Computed values

Sr2CaAg2 [P4/mbm] by HISS -> electronic density of states near the Fermi level (within about 0.4 eV) 0.571 states/eV per atom
Hf6MnP2 [P-62m] by DFT (LDA) -> electronic density of states near the Fermi level (within about 0.4 eV) 0.840 states/eV per atom, highest spin moment of any atom 0.003 μB
Fe3N2 [Pnma] by SevenNet-l3i5 (machine-learned potential) -> compression modulus 190 GPa
ZrTi2SnSe8 [C2/m], sheet, 2 layers by rVV10 (remark: doubtful: the cells may differ in a second way, such as a distortion that only some of them made, so their differences needn't come from the stated change) -> electronic density of states near the Fermi level (within about 0.2 eV) 0.193 states/eV per atom
Sc5TiAs6 [C2/m], neutral As vacancy (site 1 of 2), 36-atom cell by DFT-PBEsol -> electronic density of states near the Fermi level (within about 0.4 eV) 0.377 states/eV per atom
RhAl3S6 [R-3], (11-20) slab, 9.0 Å film by DFT-r2SCAN -> electron affinity χ 5.83 eV
cubic CaSiO3 perovskite, titanium-on-calcium substitution (Ti_{Ca}), 1 in 8 by HISS (remark: doubtful) -> calculated largest E_g near the Fermi energy 4.581 eV
Y2CS [R-3m], neutral yttrium vacancy (V_{Y}), 28-atom cell by DFT-r2SCAN -> average outward relaxation of the first-neighbor shell around the defect 0.141 angstrom, maximum atomic displacement in the host lattice 0.229 angstrom
CaPt7Sb2P2 [I4/mmm], lead-on-antimony substitution (Pb_{Sb}), 1 in 4 by DFT-PBEsol -> ΔE_sub 0.45 eV
FeCo2Ni2 [I4mm], (110) slab, 3.5 Å film by EAM (force field) -> surface formation energy 1.94 J m⁻²
InAl3As2Sb2 [R3m], neutral antimony antisite on the aluminum site (Sb_{Al}) (next to 1 As and 3 Sb), 32-atom cell, from the pure elements by DFT-PBEsol (remark: doubtful) -> ΔE_f 1.86 eV
Ta2W2MoSi10 [Fmm2], neutral tungsten vacancy (V_{W}) (site 1 of 2), 45-atom cell by DFT-PBEsol -> electronic density of states near the Fermi level (within about 0.4 eV) 0.267 states/eV per atom